Computed values

LAK on r2SCAN geometries predicts that an O atom (bonded to 1 Ga and 3 Zn; to 1 Ga and 2 Zn without the defect; 3.97 Å from the defect) at an O vacancy (charge 0; the missing O was bonded to 1 In and 3 Zn; nearest metals In at 1.7 Å, Zn at 2.0 Å, Zn at 2.3 Å, Zn at 2.5 Å and Zn at 3.4 Å) in amorphous indium gallium zinc oxide with an atomic ratio of In:Ga:Zn = 3:1:2 (remark: such values missed their lab check; a learned potential made the glass; it may ionize in a larger cell) has a ¹⁷O quadrupole coupling C_Q (eQV_zz/h) of 4.65 MHz.
scalar-relativistic CCSD(T) predicts that a neutral O atom interacting with a neutral Zr atom in vacuum (zero of energy at infinitely separated atoms, lowest electronic state obtained) (remark: not checked against measurements) has an E$_{int}$ at R = 0.8 Å of 122.8 eV, an E$_{int}$ at R = 0.9 Å of 67.82 eV, an E$_{int}$ at R = 1 Å of 36.58 eV, an E$_{int}$ at R = 1.1 Å of 18.42 eV, an E$_{int}$ at R = 1.2 Å of 7.246 eV and an E$_{int}$ at R = 1.3 Å of 0.321 eV.
rev-vdW-DF2 gives Al(Me-amd)(N(CH$_3$)$_2$)2 on the mixed Al/Ir termination of IrAl(110) (Me-amd: N,N'-dimethylacetamidinate) a change in zero-point energy upon adsorption of 0.12 eV, a sum of net atomic Bader charges over the adsorbate of -0.31 e, a work function change upon adsorption at one adsorbate per 1.79 nm² of -1.41 eV and a wavenumber of the stiffest harmonic adsorbate mode of 3067 cm-1.
r2SCAN-D4//ωB97X-D3(BJ) gives the gas-phase dissociation BCl → B + Cl (remark: not checked against measurements) an energy required to break the bond at T = 0 K of 5.26 eV.
HSE06-D3//r2SCAN+rVV10 gives MeSO3H adsorbed on amorphous SiO2 with 4.1 F per nm² (molecular adsorption, coverage 0.69 nm⁻²) (remark: not checked against measurements; one small patch, and a learned potential made the glass; the surface is metastable, as it has a lower form) an E$_{slab}$+ads − E$_{slab}$ − E$_{ads}$,free of -0.72 eV.
r2SCAN+rVV10 with HSE06 band edges predicts that an interstitial Cl atom (Cl$_{i}$) in cubic aluminium antimonide (remark: a lower state may be missing; not converged with the cell's size; spin-orbit coupling matters here, and is left out) has an E(+1/-1) - E$_{VBM}$ of 0.59 eV and an E$_{CBM}$ - E(+1/-1) of 1.17 eV.
DD-RSH-CAM gives Ca on In's site in InAl7N8 in Cm (an ordered alloy) a nearest-neighbour Ca–N distance, charge state +2 of 2.13 Å, an off-center displacement of Ca (charge state +2) of 0.11 Å, a nearest-neighbour Ca–N distance, charge state +1 of 2.16 Å, an off-center displacement of Ca (charge state +1) of 0.15 Å, a nearest-neighbour Ca–N distance, charge state 0 of 2.16 Å and an off-center displacement of Ca (charge state 0) of 0.12 Å.
transition-state theory on optB88-vdW//r2SCAN+rVV10 gives H2O adsorbed on a full inhibitor layer of bis(dimethylamino)dimethylsilane (bound by SiMe2(NMe2)2 → SiC6H17N2* + ½ H2; 1.9 per nm²) on clean Ru(0001) surface (A = 1.57 nm², P = 10 Pa) (remark: r2SCAN+rVV10 missed its lab check on layers' densities and losses; the reference surface relaxed to a lower form) a log10 of the fractional coverage of physisorbed or chemisorbed intact molecules in equilibrium with the gas at 250 °C, not counting reactions of -7.4.